Simulation summary

With r²SCAN+rVV10, we obtain for the reaction B-O + H2O → B-OH + H-O of one molecule with one B-O bond in borophosphosilicate glass with three B and two P to 14 Si (modelled as Si28B6P4O75) (mean over 3 typical bonds) (remark: barely checked against measurements; the glass is a bond-switching model; probably about 0.2 eV too low, to judge by coupled cluster on molecules) a transition-state energy relative to the gas-phase molecule and pristine glass of 0.77 eV and an E<sub>TS</sub> − E(lowest state of the molecule beside the bond) of 1.33 eV.
With optB88-vdW//r²SCAN+rVV10, we obtain for the reaction MoCl5 → MoCl4* + Cl* at a full inhibitor layer of methanesulfonic acid (bound by MeSO3H → CH3SO3* + ½ H2; 5.9 per nm²) on clean (110) facet of Mo (lateral cell area: 1.54 nm²) (remark: not checked against measurements; the inhibitors move aside, over an unknown barrier) an E<sub>TS</sub> − E(separated reactants) of 1.49 eV and an energy change of reaction from isolated reactants to adsorbed products of 0.44 eV.
Calculations on the reaction O-[C6H11]* + HfCl4 → O-HfCl3* + [C6H11]Cl at a full inhibitor layer of 3-hexyne (bound by hexyne + H* → C6H11*; 2.5 per nm²), less one molecule per cell, on amorphous HfO<sub>2</sub> with 6.7×10¹⁴ OH/cm² (lateral cell area: 1.19 nm²) with ωB97M-V//r²SCAN+rVV10 (remark: not checked against measurements; one patch of a glass that a learned potential made) yield an E<sub>TS</sub> − E(separated reactants) of 0.00 eV, a barrier height measured from the adsorbed state of 2.07 eV, an energy change of reaction from isolated reactants to adsorbed products of -0.88 eV and a ΔE<sub>r</sub> for non-interacting reactants going to non-interacting products of 0.07 eV.
Calculations on the reaction Ru(PhEt)(Et-chd) → Ru(PhEt)* + Et-chd (Ru(PhEt)(Et-chd) = (1-ethyl-1,4-cyclohexadiene)(ethylbenzene)ruthenium) at a full inhibitor layer of bis(dimethylamino)dimethylsilane (bound by SiMe2(NMe2)2 + H* → SiC4H12N* + C2H7N; 2.1 per nm²) on amorphous SiO2 with 4.1 OH per nm² (1.45 nm² cell) with r²SCAN+rVV10 (remark: not checked against measurements; from a constrained structure, not a true saddle; one patch of a glass that a learned potential made; the slab has a lower form; the true top may be higher) yield an E<sub>TS</sub> − E(separated reactants) of 2.19 eV, a barrier height measured from the adsorbed state of 3.05 eV and a transition-state destabilization by the inhibitor (positive if raised), inhibited minus uninhibited surface at their respective best sites of 1.88 eV.
Calculations on the reaction MoO2Cl* + H2 → MoHO2* + HCl on TiN(111), with a full layer of O in the places of the next N, and H on one O in three, carrying the product of O-H* + MoO2Cl2 → O-MoO2Cl* + HCl (lateral cell area: 0.93 nm²) with rev-vdW-DF2//r²SCAN+rVV10 (remark: not checked against measurements; a structure isn't fully relaxed) yield an E<sub>TS</sub> − E(separated reactants) of 1.61 eV, an energy change of reaction from isolated reactants to adsorbed products of 1.09 eV and a desorption energy E<sub>des</sub> of the gas-phase product of 0.28 eV.
With rev-vdW-DF2//r²SCAN+rVV10, we obtain for the reaction [C6H4N3]* + HfCl4 → Cl* + [C6H4N3]HfCl3 at a full inhibitor layer of benzotriazole (bound by benzotriazole + NH2* → C6H4N3* + NH3; 3.4 per nm²) on amorphous Si<sub>3</sub>N<sub>4</sub>, surface groups: 4.3 NH<sub>2</sub>/nm² + 4.3 NH/nm² (lateral cell area: 1.16 nm²) (remark: not checked against measurements; its edge-sharing tetrahedra may be unusually reactive; one patch of a glass that a learned potential made; the slab has a lower form) an E<sub>TS</sub> − E(separated reactants) of 1.38 eV, a barrier height measured from the adsorbed state of 1.89 eV, an energy change of reaction from isolated reactants to adsorbed products of -0.02 eV and a ΔE<sub>r</sub> for non-interacting reactants going to non-interacting products of 0.26 eV.
With r²SCAN+rVV10, we obtain for the reaction HfCl4 → HfCl3* + Cl* at a full inhibitor layer of methanethiol (bound by MeSH → CH3S* + ½ H2; 6.3 per nm²) on clean (0001) facet of Ru (lateral cell area: 1.57 nm²) (remark: not checked against measurements; an unconfirmed saddle) an E<sub>TS</sub> − E(separated reactants) of -0.58 eV, a barrier height measured from the adsorbed state of 0.66 eV and a transition-state destabilization by the inhibitor (positive if raised), inhibited minus uninhibited surface at their respective best sites of 2.24 eV.
With r²SCAN+rVV10, we obtain for the reaction MoF6 → MoF5* + F* at a full inhibitor layer of bis(dimethylamino)dimethylsilane (bound by SiMe2(NMe2)2 + H* → SiC4H12N* + C2H7N; 1.8 per nm²) on amorphous Al<sub>2</sub>O<sub>3</sub> with 7.2×10¹⁴ OH/cm² (lateral cell area: 1.11 nm²) (remark: not checked against measurements; from a constrained structure, not a true saddle; one patch of a glass that a learned potential made; other bonds change too; the slab has a lower form; the top may be a constrained point on the way into the layer) an E<sub>TS</sub> − E(separated reactants) of -0.35 eV and a transition-state destabilization by the inhibitor (positive if raised), inhibited minus uninhibited surface at their respective best sites of 1.45 eV.